{"formula": "Cs₂Rb₂KCuAs₂", "sg": "R3̄m, #166", "xc": "HSE06", "formation energy [eV/atom]": -0.3}
{"formula": "In4N2PAs", "sg": "Aem2", "xc": "PET-MAD-S 1.6 (machine-learned potential)", "formation energy [eV/atom]": -0.1}
{"formula": "CrPt₅As", "sg": "P4/mmm, #123", "xc": "r2SCAN", "remark": "doubtful: it includes the strain energy of another functional's geometry", "formation energy [eV/atom]": -0.3}
{"formula": "CaB₂GeO₆", "sg": "R3̄, #148", "xc": "MACE-MPA-0 (machine-learned potential)", "formation energy [eV/atom]": -2.6}
{"formula": "ZrSn₃Se₆Te₂", "sg": "P3m1, #156", "xc": "rev-vdW-DF2", "formation energy [eV/atom]": -0.5}
{"formula": "Hf₁₅Co", "sg": "Cmmm, #65", "xc": "r2SCAN", "formation energy [eV/atom]": 0.1}
{"formula": "TiSiO₄", "sg": "Cmmm, #65", "xc": "RPA@r2SCAN", "formation energy [eV/atom]": -3.0}
{"formula": "Sr₂SnTe₃", "sg": "P3̄m1, #164", "xc": "PBEsol", "formation energy [eV/atom]": -1.2}
{"formula": "2H-SiC", "sg": "P6₃mc, #186", "case": "initially wurtzite", "xc": "PBEsol", "formation energy [eV/atom]": -0.3, "experimental value": "SiC (3C, F-43m): formation enthalpy = -64 kJ/mol"}
{"formula": "ScZrNO₂", "sg": "Imma, #74", "xc": "SCAN", "formation energy [eV/atom]": -2.9}
{"formula": "Nb₇Sn", "sg": "I4/mmm, #139", "xc": "MS1", "formation energy [eV/atom]": -0.1}
{"formula": "In₈As₇Sb", "sg": "P4̄m2, #115", "xc": "optB88-vdW", "remark": "doubtful: it includes the strain energy of another functional's geometry", "formation energy [eV/atom]": -0.2}
{"formula": "Ta₃TeSe₅", "sg": "Cm, #8", "xc": "rVV10", "formation energy [eV/atom]": -0.7}
{"formula": "Ti₆AgSe₈", "sg": "R3̄, #148", "xc": "SevenNet-l3i5 (machine-learned potential)", "formation energy [eV/atom]": -1.0}
{"formula": "Li₂SnTe₃", "sg": "Imm2, #44", "xc": "PBEsol", "formation energy [eV/atom]": -0.5}
{"formula": "ζ-Mn₂N", "xc": "HSE06", "remark": "doubtful: it relaxed to a cell whose proportions differ from the given one's by over 8%", "formation energy [eV/atom]": -0.1}
{"formula": "Al₄N₃P", "sg": "R3m, #160", "xc": "PBEsol", "formation energy [eV/atom]": -1.0}
{"formula": "Mg₃CdPbSeTe₄", "sg": "Cm, #8", "xc": "LDA", "remark": "doubtful: it includes the strain energy of another functional's geometry", "formation energy [eV/atom]": -0.6}
{"formula": "RbCaSbI₆", "sg": "P312, #149", "xc": "r2SCAN", "formation energy [eV/atom]": -1.3}
{"formula": "Ni6Zn2N", "sg": "P4/mmm", "xc": "SevenNet-0 (machine-learned potential)", "formation energy [eV/atom]": -0.2}
{"formula": "delta-WC", "xc": "MS1", "formation energy [eV/atom]": 0.0, "experimental value": "formation enthalpy = -9.1 kcal/mol (hexagonal)"}
{"formula": "Cs₄Au₂PSb", "sg": "Amm2, #38", "xc": "optB88-vdW", "formation energy [eV/atom]": -0.6}
{"formula": "CuAgSbO₃", "sg": "Pc, #7", "xc": "HSE06", "formation energy [eV/atom]": -0.8}
{"formula": "Sr₃PtIn₃Sn₂", "sg": "P6̄2m, #189", "xc": "PET-OMat-S (machine-learned potential)", "formation energy [eV/atom]": -0.6}
{"formula": "FeAlSi₂", "sg": "Cmcm, #63", "xc": "r2SCAN-L", "remark": "doubtful: it includes the strain energy of another functional's geometry", "formation energy [eV/atom]": -0.2}
{"formula": "CaSr₄O₅", "sg": "C2/m, #12", "xc": "PBEsol", "formation energy [eV/atom]": -2.9}
{"formula": "Au₃Ga", "sg": "Immm, #71", "xc": "PET-OMat-S (machine-learned potential)", "formation energy [eV/atom]": -0.1}
{"formula": "PdAu₅Cu₄", "sg": "Cmmm, #65", "xc": "PBEsol", "formation energy [eV/atom]": -0.1}
{"formula": "Cu₄Hf₂Te₅S", "sg": "Cm, #8", "xc": "SCAN+rVV10", "remark": "doubtful: it includes the strain energy of another functional's geometry", "formation energy [eV/atom]": -0.6}
{"formula": "BePbPSb", "sg": "Cc, #9", "xc": "LDA", "remark": "doubtful: it includes the strain energy of another functional's geometry", "formation energy [eV/atom]": 0.1}
{"formula": "CuGeOS", "sg": "P4/nmm, #129", "xc": "HSE06", "remark": "doubtful: it includes the strain energy of another functional's geometry", "formation energy [eV/atom]": -0.4}
{"formula": "Cs₃Rb₃Bi₂", "sg": "P3m1, #156", "xc": "LDA", "remark": "doubtful: it includes the strain energy of another functional's geometry", "formation energy [eV/atom]": -0.4}